Simulation summary

At the Boltzmann equation in PET-MAD, on a structure that the potential relaxed and DFT didn't level, the rubidium copper oxide Rb3CuO2 (P41212, tetragonal) (temperature: 300) shows a MLIP-BTE average phonon linewidth normalized by frequency at 300 K of 18.40 %. According to Boltzmann equation in PET-MAD, on a structure that the potential relaxed and DFT didn't, Hf2O12P3Tl (R-3c, rhombohedral) (temperature: 300) has a MLIP-BTE average phonon linewidth normalized by frequency at 300 K of 8.05 %. At the Boltzmann equation in PET-MAD, on a structure that the potential relaxed and DFT didn't level, AsCu2K4S8V (P-1, triclinic) (temperature: 300) shows a MLIP-BTE average phonon linewidth normalized by frequency at 300 K of 9.39 %. At the Boltzmann equation in PET-MAD, on a structure that the potential relaxed and DFT didn't level, CsBaSb (P4/nmm) (temperature: 300) shows a MLIP-BTE average phonon linewidth normalized by frequency at 300 K of 12.90 %. At the Boltzmann equation in PET-MAD, on a structure that the potential relaxed and DFT didn't level, B4Cs5O12Sc2Tl (P1, triclinic) (temperature: 300) shows a MLIP-BTE average phonon linewidth normalized by frequency at 300 K of 8.65 %. According to Boltzmann equation in PET-MAD, on a structure that the potential relaxed and DFT didn't, Cd2ISb (I-42d, tetragonal) (temperature: 300) has a MLIP-BTE average phonon linewidth normalized by frequency at 300 K of 13.10 %. At the Boltzmann equation in PET-MAD, on a structure that the potential relaxed and DFT didn't level, the cesium barium iodide CsBa2I5 (Cmcm, orthorhombic) (temperature: 300) shows a MLIP-BTE average phonon linewidth normalized by frequency at 300 K of 7.04 %. At the Boltzmann equation in PET-OMat, on a structure that the potential relaxed and DFT didn't level, the rubidium thallium vanadium oxide RbTl3V2O6 (Pm, monoclinic) (temperature: 300) shows a MLIP-BTE average phonon linewidth normalized by frequency at 300 K of 9.60 %. At the Boltzmann equation in PET-OMat, on a structure that the potential relaxed and DFT didn't level, inverse spinel nickel aluminum oxide (Imma, orthorhombic) (temperature: 300) shows a MLIP-BTE average phonon linewidth normalized by frequency at 300 K of 0.70 %, a fractional contribution of the wave-like channel to κph at T = 300 K from the BTE using a machine-learning potential (MLP) of 2.00 %, a Γ_4ph/Γ_total of heat-carrying modes (300 K, BTE, ML potential) of 3.0 % and a MFP below which phonons contribute 50% of κ_lat at 300 K (ML potential, BTE) of 124.0 nm. According to Boltzmann equation in PET-MAD, on a structure that the potential relaxed and DFT didn't, Ag3Ge2P6Si3 (I-43m, cubic) (temperature: 300) has a MLIP-BTE average phonon linewidth normalized by frequency at 300 K of 9.80 %. At the Boltzmann equation in PET-MAD, on a structure that the potential relaxed and DFT didn't level, the copper mercury titanium telluride Cu2HgTiTe4 (P-42m, tetragonal) (temperature: 300) shows a MLIP-BTE average phonon linewidth normalized by frequency at 300 K of 35.89 %. At the Boltzmann equation in PET-OMat, on a structure that the potential relaxed and DFT didn't level, monoclinic samarium(III) oxide (temperature: 300) shows a MLIP-BTE average phonon linewidth normalized by frequency at 300 K of 15.55 %.